Calculated properties

- In3Ga5Al2As2Sb8 (space group Pm): PBEsol ΔE_mix vs. R3m In4AlAsSb4 and R3m Ga4AlAsSb4 17.27 meV/atom